DFT results

| Crystal | Symmetry | Functional | Incompressibility [GPa] |
|---|---|---|---|
| CuAgSb2 | No. 38 | PET-OMat-S (machine-learned potential) | 56 |
| AuPtPdTi | No. 119 | DFT-PBEsol | 218 |
| ordered CsAcSe0.5S1.5 | No. 6 | DFT-PBEsol | 36 |
| AuCaBaSb | No. 216 | DFT-PBEsol | 43 |
| InLa3Cd2 | No. 123 | DFT-PBEsol | 49 |
| ordered Mg0.5Zn0.5Zr | No. 99 | MACE-MPA-0 (machine-learned potential) | 66 |
| Mo2WAl9 | Fmmm | PET-OMAD-S (machine-learned potential) | 132 |
| NbRhCo3Ni | R3m | PET-OMat-S (machine-learned potential) | 208 |
| V4NbTi | No. 216 | SevenNet-0 (machine-learned potential) | 175 |
| W3VC4 | Amm2 | PET-MAD-S 1.6 (machine-learned potential) | 310 |
| Ni2In2Sb | P-3m1 | DFT-PBEsol | 104 |
| In3Ni3Rh3ScY2 | No. 44 | SevenNet-l3i5 (machine-learned potential) | 108 |
| NiCaBN | No. 129 | DFT-PBEsol | 140 |
| RuPdCaSiGe | No. 20 | hybrid DFT (HSE06) | 118 |
| Ni10FeMn | No. 12 | MEAM (force field) | 182 |
| GaCu2Ir | No. 123 | MACE-MPA-0 (machine-learned potential) | 184 |